Within r²SCAN, AcAlPuO$_{6}$ in P312, #149 is found to have an absolute value of the spin moment μ$_{S}$ at the Pu site (SOC included) of 1.84 μB and a total spin magnetic moment with spin-orbit coupling of 1.81 μB per formula unit.
YRu$_{2}$GeSi in I4mm, #107 was studied in r²SCAN, where its electron occupation of the 4d subshell per yttrium atom equals 1.9, its barycentre of the filled part of the Y 4d band referenced to the Fermi energy equals -2.67 eV, its electron occupation of the 4d subshell per ruthenium atom equals 7.5, its barycentre of the filled part of the Ru 4d band referenced to the Fermi energy equals -2.36 eV, its electron occupation of the 4s subshell per germanium atom equals 1.3 and its barycentre of the filled part of the Ge 4s band referenced to the Fermi energy equals -9.35 eV.
Within HSE06, Cs$_{3}$Be$_{2}$Cl$_{8}$ in R$\bar{3}$m, #166 is found to have a max abs(m) in Cl atomic spheres of 0.14 μB.
Within r²SCAN, 121Sb Mössbauer spectroscopy of BaAu$_{9}$Sb$_{2}$ in R$\bar{3}$m, #166 is found to have a chemical isomer shift of antimony with respect to InSb of -3.35 mm/s, a Sb quadrupole coupling constant of 3.10 mm/s, a principal component of the electric field gradient at the antimony site of -7.06 ×10²¹ V/m² and a η of the EFG at Sb of 0.00.